Simulation summary

crystal, space group, system, functional, remark, result, expt.
marcasite-type RuP2, Pnnm, -1.5% biaxial strain in the (100) plane, CHGNet 0.3.0 (machine-learned potential), without LO-TO splitting, top optical phonon 341 cm-1, -
CSi3, R3m, -2.4% biaxial strain in the (0001) plane, GGA-PBE, -, "density of states within about 0.2 eV of the Fermi level 0.219 states/eV per atom; mean Fermi velocity 7.806 10⁵ m/s; mean in-plane stress, positive in tension -1.729 GPa", -
ordered Hf0.5Ti1.5N, Amm2, -, GGA-PBEsol, -, longest distance from N to its first shell of neighbours 2.193 Å, -
magnesium cadmium zinc oxide (Mg2CdZn3O6), P3m1, +3% biaxial strain in the (0001) plane, GGA-PBE, -, computed smallest direct gap 0.582 eV, -
AlB3P4, P-43m, -, LDA, without LO-TO splitting, top optical phonon 705 cm-1, -
ordered W0.5Mo0.5O3, -, "atomically thin sheet, -2.4% uniaxial strain along a shortest lattice vector", r²SCAN, doubtful, ionization energy 8.62 eV, -
zirconium iodide (ZrI4), P2/c, -1.2% uniaxial strain along [100], PBE+D3(BJ), -, lattice constant a 7.076 Å; lattice constant b 8.375 Å; lattice constant c 7.000 Å; density 5.032 g/cm³; mean distance to the nearest neighbour 2.778 Å; shortest distance from Zr to its first shell of neighbours 2.714 Å, "unstrained ZrI4 (monoclinic, P2/c): density = 4.793 g/cm³"
molybdenum telluride (MoTe2), -, "atomically thin sheet, +2.4% biaxial strain in its plane", GGA-PBE, -, computed band gap 0.91 eV, -
barium calcium tin oxide (BaCaSn2O6), P4/mmm, -, SCAN, -, mean electron mass 0.19 m_e, -
TaSiC2, P3m1, -0.5% biaxial strain in the (0001) plane, PET-OMat-S (machine-learned potential), -, "energy relative to the unstrained cell 0.686 meV/atom; mean in-plane stress, positive in tension -1.820 GPa", -
ordered Ru2Ge0.5Si0.5, P-6m2, at 4 GPa, GGA-PBEsol, -, volume 13.2 Å³/atom, -
yttrium gallium nitride (YGaN2), P3m1, -, GGA-PBE, -, computed band gap 0.87 eV, -
lonsdaleite (C), P63/mmc, -, r²SCAN, without LO-TO splitting, top optical phonon 1329 cm-1, "C (diamond, Fd-3m): highest zone-centre phonon = 1332 cm⁻¹ (single crystal, T2g, Raman)"
barium strontium titanium oxide (BaSrTi2O6), Fm-3m, -, rSCAN, doubtful: it includes the strain energy of another functional's geometry, energy of formation -3.43 eV/atom, -
TiGeO4, Cmmm, -, GGA-PBEsol, doubtful, static permittivity 65.2, -
KCoO2, Cmme, "+3% biaxial strain in the (001) plane, other dimensions held", LDA, doubtful, hole mass (harmonic mean over directions) 9.194 m_e, -
GaBP2, P-4m2, at 15 GPa, GGA-PBE, -, volume 14.5 Å³/atom, -
MgPbSeTe, R3m, -, PET-OMat-S (machine-learned potential), -, elastic constant C44 26.60 GPa; Poisson's ratio (Hill average) 0.275; longitudinal speed of sound in a polycrystal 3.411 km/s; transverse speed of sound in a polycrystal 1.900 km/s; elastic Debye temperature 207.0 K, -
CsP4F13, I-4, -, GGA-PBE, -, lattice constant a 9.936 Å; lattice constant c 6.889 Å; density 2.460 g/cm³; mean distance to the nearest neighbour 1.756 Å; shortest distance from P to its first shell of neighbours 1.610 Å; longest distance from P to its first shell of neighbours 1.646 Å, -
Eu-Pd-Cd-Cu compound EuPdCdCu, F-43m, -, GGA-PBE, -, net moment 1.76 μB/atom, -
Fe2GaAs, P21, +1% biaxial strain in the (001) plane, LDA, -, volume 11.9 Å³/atom, -
tantalum tungsten nitride (Ta4WN5), P-6m2, -, r²SCAN, -, density of states within about 0.2 eV of the Fermi level 0.227 states/eV per atom, -
LiNbO3-type FeInO3, -, -, r²SCAN, not the ground state, net moment 1.00 μB/atom, -
Mo-Ru-Co compound Mo4RuCo, R-3m, at 6 GPa, r²SCAN, -, computed band gap 0.00 eV, -